We ran ωB97M-V/SMD//B3LYP-D4 with 12 explicit outer waters on the [Pt(SO₄)₂(H₂O)₂]²⁻ dianion in the aqueous phase (square planar, singlet, ligand bound by 2 sulfuryl O; ligand, in any protonation state: sulfate) and found that its combined IAO charge of all outer-sphere H2O molecules is -0.26 e.

We ran ωB97M-V/SMD//B3LYP-D4 with 12 explicit outer waters on aqueous [Pb(C2O4)2(H2O)]²⁻ (square pyramidal, singlet, ligand bound by 4 carboxyl O; ligand, in any protonation state: oxalate) and found that its combined IAO charge of all outer-sphere H2O molecules is -0.51 e.

When [WO₂(C₆H₅O)(OH)₂]⁻ in aqueous solution (trigonal bipyramidal, singlet, ligand bound by 1 phenolic O; ligand, in any protonation state: phenolate) is calculated with ωB97M-V/SMD//B3LYP-D4 with 12 explicit outer waters, the combined IAO charge of all outer-sphere H2O molecules is -0.22 e.

We ran ωB97M-V/SMD//B3LYP-D4 with 12 explicit outer waters on [Ga(C₆H₈N₃O₂)(H₂O)₃]²⁺(aq) (octahedral, singlet, ligand bound by 1 amine N, 1 carboxyl O and 1 ring N, protonated at ring N; ligand, in any protonation state: L-histidinate) and found that its combined IAO charge of all outer-sphere H2O molecules is 0.46 e.

We ran ωB97M-V/SMD//B3LYP-D4 with 12 explicit outer waters on [Cd(C₂H₄NO₂)(OH)(H₂O)₃] in water (octahedral, singlet, ligand bound by 1 amine N and 1 carboxyl O; ligand, in any protonation state: glycinate) and found that its combined IAO charge of all outer-sphere H2O molecules is -0.09 e.